{"compound": "beta-silicon nitride", "space_group": "P63/m", "system": "(Ge_{Si} + H_{i}) complex, total magnetization (μB): 0 for q = +1, 1 for q = 0", "method": "DFT (r2SCAN)", "remark": "it has rearranged away from the named sites; one charge is never the lowest (negative U); from an extrapolated curve; such values missed their lab check", "relaxation energy (charge 0, from the geometry of charge +1) [eV]": 3.24}
{"compound": "rutile titanium dioxide", "system": "Tc_{Ti}, total magnetization (μB): 0 for q = +3, 1 for q = +2", "method": "DFT (r2SCAN)", "remark": "depends on the cell's size; such values missed their lab check", "relaxation energy (charge +3, from the geometry of charge +2) [eV]": 0.75, "Huang Rhys factor (charge +3, from the geometry of charge +2)": 13, "effective phonon energy (charge +3, along the +3/+2 configuration coordinate) [meV]": 50, "relaxation energy (charge +2, from the geometry of charge +3) [eV]": 0.78, "Huang Rhys factor (charge +2, from the geometry of charge +3)": 14, "effective phonon energy (charge +2, along the +3/+2 configuration coordinate) [meV]": 48}
{"compound": "α-quartz germanium dioxide", "space_group": "P3121", "system": "Hf_{Ge}, total magnetization (μB): 1 for q = +1, 0 for q = 0", "method": "DD-r2SCAN", "remark": "such values missed their lab check", "relaxation energy (charge +1, from the geometry of charge 0) [eV]": 1.32, "Huang Rhys factor (charge +1, from the geometry of charge 0)": 42, "effective phonon energy (charge +1, along the +1/0 configuration coordinate) [meV]": 26, "relaxation energy (charge 0, from the geometry of charge +1) [eV]": 1.60, "Huang Rhys factor (charge 0, from the geometry of charge +1)": 41, "effective phonon energy (charge 0, along the +1/0 configuration coordinate) [meV]": 35}
{"compound": "cubic yttrium oxide", "space_group": "Ia-3", "system": "Sb_{Y}, at the Y site with 6 O neighbors (average distance 2.28 Å), spin moment 1 μB in the +1 charge state and 0 μB in the 0 charge state", "method": "DD-r2SCAN", "remark": "one charge is never the lowest (negative U); such values missed their lab check", "relaxation energy (charge +1, from the geometry of charge 0) [eV]": 1.46, "Huang Rhys factor (charge +1, from the geometry of charge 0)": 34, "effective phonon energy (charge +1, along the +1/0 configuration coordinate) [meV]": 38, "relaxation energy (charge 0, from the geometry of charge +1) [eV]": 1.54, "Huang Rhys factor (charge 0, from the geometry of charge +1)": 40, "effective phonon energy (charge 0, along the +1/0 configuration coordinate) [meV]": 35}
{"compound": "diamond cubic Si", "space_group": "Fd-3m", "system": "Pt on Si's site next to Se on Si's site, net spin 0 μB at charge +2 and 1 μB at charge +1", "method": "DFT (r2SCAN)", "remark": "such values missed their lab check", "relaxation energy (charge +2, from the geometry of charge +1) [eV]": 0.11, "Huang Rhys factor (charge +2, from the geometry of charge +1)": 5.4, "effective phonon energy (charge +2, along the +2/+1 configuration coordinate) [meV]": 20, "relaxation energy (charge +1, from the geometry of charge +2) [eV]": 0.08, "Huang Rhys factor (charge +1, from the geometry of charge +2)": 4.2, "effective phonon energy (charge +1, along the +2/+1 configuration coordinate) [meV]": 19}
{"compound": "monoclinic hafnium oxide", "space_group": "P21/c", "system": "(W_{Hf} + v_{O}) complex, at the O site with 4 Hf neighbors (average distance 2.20 Å), spin moment 1 μB in the +1 charge state and 2 μB in the 0 charge state", "method": "DFT (r2SCAN)", "remark": "such values missed their lab check", "relaxation energy (charge +1, from the geometry of charge 0) [eV]": 0.80, "Huang Rhys factor (charge +1, from the geometry of charge 0)": 18, "effective phonon energy (charge +1, along the +1/0 configuration coordinate) [meV]": 35, "relaxation energy (charge 0, from the geometry of charge +1) [eV]": 0.80, "Huang Rhys factor (charge 0, from the geometry of charge +1)": 19, "effective phonon energy (charge 0, along the +1/0 configuration coordinate) [meV]": 34}
{"compound": "hafnon (hafnium silicate)", "system": "N_{O}, spin-polarized, total moment 2 μB at charge state +3 and 1 μB at charge state +2, not the lowest-energy structure but a metastable one at charge state +2", "method": "HISS", "remark": "one charge is never the lowest (negative U); the same atoms are lower as another defect; the spin is unsure; such values missed their lab check", "relaxation energy (charge +3, from the geometry of charge +2) [eV]": 1.81, "Huang Rhys factor (charge +3, from the geometry of charge +2)": 63, "effective phonon energy (charge +3, along the +3/+2 configuration coordinate) [meV]": 25, "relaxation energy (charge +2, from the geometry of charge +3) [eV]": 2.14, "Huang Rhys factor (charge +2, from the geometry of charge +3)": 51, "effective phonon energy (charge +2, along the +3/+2 configuration coordinate) [meV]": 39}
{"compound": "tetragonal strontium titanate", "system": "Ru_{Ti}, total magnetization (μB): 2 for q = +2, 3 for q = +1", "method": "hybrid DFT (HSE06)", "remark": "depends on the cell's size; may include a distortion of the host itself; such values missed their lab check", "relaxation energy (charge +2, from the geometry of charge +1) [eV]": 0.77, "Huang Rhys factor (charge +2, from the geometry of charge +1)": 15, "effective phonon energy (charge +2, along the +2/+1 configuration coordinate) [meV]": 40, "relaxation energy (charge +1, from the geometry of charge +2) [eV]": 0.84, "Huang Rhys factor (charge +1, from the geometry of charge +2)": 16, "effective phonon energy (charge +1, along the +2/+1 configuration coordinate) [meV]": 42}
{"compound": "4H-silicon carbide", "system": "(S_{C} + C_{i}) complex, C(h) site, total magnetization 0 μ_B (q = +2) and 1 μ_B (q = +1)", "method": "DD-r2SCAN", "remark": "it has rearranged away from the named sites; the pair isn't bound at some charges; such values missed their lab check", "relaxation energy (charge +2, from the geometry of charge +1) [eV]": 1.01, "Huang Rhys factor (charge +2, from the geometry of charge +1)": 21, "effective phonon energy (charge +2, along the +2/+1 configuration coordinate) [meV]": 46, "relaxation energy (charge +1, from the geometry of charge +2) [eV]": 0.53, "Huang Rhys factor (charge +1, from the geometry of charge +2)": 8.6, "effective phonon energy (charge +1, along the +2/+1 configuration coordinate) [meV]": 57}
{"compound": "magnesium oxide", "system": "Os_{Mg}, total magnetization (μB): 1 for q = +1, 0 for q = 0", "method": "hybrid DFT (HSE06)", "remark": "such values missed their lab check", "relaxation energy (charge +1, from the geometry of charge 0) [eV]": 1.17, "Huang Rhys factor (charge +1, from the geometry of charge 0)": 14, "effective phonon energy (charge +1, along the +1/0 configuration coordinate) [meV]": 78, "relaxation energy (charge 0, from the geometry of charge +1) [eV]": 1.20, "Huang Rhys factor (charge 0, from the geometry of charge +1)": 15, "effective phonon energy (charge 0, along the +1/0 configuration coordinate) [meV]": 76}
{"compound": "monoclinic ZrO2", "space_group": "P21/c", "system": "Ga on Zr's site, net spin 1 μB at charge 0 and 0 μB at charge -1", "method": "hybrid DFT (HSE06)", "remark": "the same atoms are lower as another defect; from an extrapolated curve; such values missed their lab check", "relaxation energy (charge 0, from the geometry of charge -1) [eV]": 1.12, "Huang Rhys factor (charge 0, from the geometry of charge -1)": 31}
{"compound": "BN", "space_group": "F-43m", "system": "N on B's site, net spin 1 μB at charge +1 and 0 μB at charge 0", "method": "HISS", "remark": "such values missed their lab check", "relaxation energy (charge +1, from the geometry of charge 0) [eV]": 1.06, "Huang Rhys factor (charge +1, from the geometry of charge 0)": 10, "effective phonon energy (charge +1, along the +1/0 configuration coordinate) [meV]": 96, "relaxation energy (charge 0, from the geometry of charge +1) [eV]": 1.03, "Huang Rhys factor (charge 0, from the geometry of charge +1)": 12, "effective phonon energy (charge 0, along the +1/0 configuration coordinate) [meV]": 83}